YPd5Au2 (space group I4/mmm), (114) surface by r2SCAN -> DFT-r2SCAN adsorption energy of atomic carbon 1.944 eV, E_ads of CH3 (r2SCAN) 0.62 eV, difference in adsorption energy (C minus CH3) at the r2SCAN level 1.33 eV
GdMgNi4 (space group F-43m), (100) surface, slab: large by r2SCAN -> DFT-r2SCAN adsorption energy of atomic carbon 1.94 eV, DFT-r2SCAN adsorption energy of atomic oxygen -1.34 eV, r²SCAN adsorption energy difference ΔE_C* − ΔE_O* 3.282 eV
Pd3S (space group Cmcm, orthorhombic), (112)-oriented surface by r2SCAN -> DFT-r2SCAN adsorption energy of atomic carbon 2.588 eV, E_ads of CH3 (r2SCAN) 0.65 eV, difference in adsorption energy (C minus CH3) at the r2SCAN level 1.93 eV
RbPd4S2 (space group P42/mnm), (210) surface, slab: large by r2SCAN -> DFT-r2SCAN adsorption energy of atomic carbon 1.87 eV, E_ads of CH3 (r2SCAN) 0.71 eV, difference in adsorption energy (C minus CH3) at the r2SCAN level 1.16 eV
ThPd5Au2 (space group I4/mmm, tetragonal), (114)-oriented surface by r2SCAN -> DFT-r2SCAN adsorption energy of atomic carbon 2.971 eV, E_ads of CH3 (r2SCAN) 0.70 eV, difference in adsorption energy (C minus CH3) at the r2SCAN level 2.27 eV
CaNi5Si3 (space group Cmcm) by r2SCAN (remark: +2.25 eV on another face) -> DFT-r2SCAN adsorption energy of atomic carbon 2.02 eV
CrB-type nickel monoboride, (010)-oriented surface, slab: large by r2SCAN -> DFT-r2SCAN adsorption energy of atomic carbon 3.15 eV, DFT-r2SCAN adsorption energy of atomic oxygen 0.16 eV, r²SCAN adsorption energy difference ΔE_C* − ΔE_O* 2.99 eV